Simulation summary

Sc6InAlN8 in P-42m, no. 111; hybrid DFT (HSE06); computed direct gap E_g,dir 3.466 eV
VRuSi in F-43m, no. 216; MACE-MPA-0 (machine-learned potential) (remark: without LO-TO splitting); highest optical phonon frequency at Γ 292 cm-1
rock-salt TiN in Fm-3m; DFT (PBE); ΔH_f -1.79 eV atom⁻¹; vs measured: formation enthalpy = -337.9 kJ/mol, or -1.751 eV/atom (B1, 298.15 K)
LiCuS in P6_3/mmc, no. 194; DFT (PBE); unit cell dimension a 3.878 Å; lattice parameter c 6.984 Å; volumetric mass density 3.744 g/cm3; mean nearest-neighbour (NN) spacing 2.439 Å; minimum distance from S to its nearest neighbors 2.239 Å; maximum distance from S to its first-shell neighbors 2.239 Å
Pb3Ti2SnO9 in Cm, +1.5% biaxial strain in the (001) plane; PBE0; computed direct gap E_g,dir 4.114 eV
V3CrO8 in C2/m, no. 12; DFT (PBE); mean density of states in a window of roughly ±0.4 eV centred on E_F 0.453 states/eV per atom; spin polarization ratio near the Fermi energy 81.07 %; largest atomic spin magnetic moment 2.495 μ_B
ordered GeSe0.2Te0.8 in I4/mmm, no. 139; DFT (PBEsol); ΔH_f -0.10 eV atom⁻¹
Ti2PdAg in Pmm2, no. 25; MACE-MPA-0 (machine-learned potential) (remark: without LO-TO splitting); highest optical phonon frequency at Γ 213 cm-1
InGa2As2Sb in P3m1, no. 156, +1% (10-10) biaxial strain; DFT-LDA (remark: doubtful); mean density of states in a window of roughly ±0.2 eV centred on E_F 0.029 states/eV per atom
AgAu2 in Immm, no. 71, -4.5% (001) biaxial strain; PET-OMat-S (machine-learned potential) (remark: without LO-TO splitting); highest optical phonon frequency at Γ 139 cm-1
CoZnTe2 in R3m, no. 160, under uniaxial strain of +3% in the [1-100] direction; DFT (PBE); magnetic moment per atom 0.49 μ_B/atom
Cr3NbN4 in P4/mmm, no. 123, at the lattice parameters of Ti3NbN4; DFT (PBE); computed band gap 0.00 eV
PbSiO4 in P21; DFT (r2SCAN) (remark: doubtful: it includes the strain energy of another functional's geometry); ΔH_f -1.86 eV atom⁻¹
InTe (indium(II) telluride) in C2/m, no. 12, +0.75% (001) biaxial strain; PBE+D3(BJ); maximum distance from Te to its first-shell neighbors 2.942 Å; strain component in the direction normal to (001) -1.432 %
InB5N6 in P-62m, no. 189; rev-vdW-DF2; effective mass of electrons 0.38 m0
PtSi (platinum monosilicide) in P2_13, no. 198, at the lattice parameters of CoSi; DFT (PBEsol) (remark: doubtful); mean density of states in a window of roughly ±0.2 eV centred on E_F 0.231 states/eV per atom
HfZr3Nb2N6 in P3m1, no. 156, +0.5% (0001) biaxial strain; DFT (PBEsol); volume 11.3 A^3/atom
Ti2ZrSnO8 in I-4, no. 82, under uniaxial strain of -2.4% in the [001] direction; DFT (PBEsol); unit cell dimension a 4.955 Å; lattice parameter c 10.26 Å; volumetric mass density 5.715 g/cm3; mean nearest-neighbour (NN) spacing 1.898 Å; minimum distance from Ti to its nearest neighbors 1.847 Å; maximum distance from Ti to its first-shell neighbors 1.859 Å
Ni3Pd in Fm-3m, at 2.5 GPa; DFT (r2SCAN); mean density of states in a window of roughly ±0.2 eV centred on E_F 1.018 states/eV per atom; average Fermi velocity 3.630 10⁵ m/s; spin polarization ratio near the Fermi energy -72.10 %; largest atomic spin magnetic moment 0.805 μ_B
ordered Zr0.5Ti0.5O2 in Cmmm, no. 65, +0.8% (100) biaxial strain; DFT-LDA; strain-induced change in total energy 2.470 meV atom⁻¹; mean in-plane normal stress in the tension-positive convention 4.295 GPa
PdTa2S5, sheet; HSE03 (remark: doubtful: the step to a band edge, which was taken from another method's bands, may not hold here); work function Φ 5.55 eV
VTiSi2 in Cmmm, -1.5% uniaxial strain along [001]; DFT (PBEsol); volume 13.3 A^3/atom
MgHgZnTe3 in C222, no. 21; SevenNet-l3i5+D3(BJ) (machine-learned potential); ΔH_f -0.43 eV atom⁻¹
MgCdTe2 in R3m; SevenNet-l3i5 (machine-learned potential); softest optical mode frequency at q = 0 (negative if unstable) 30.78 cm-1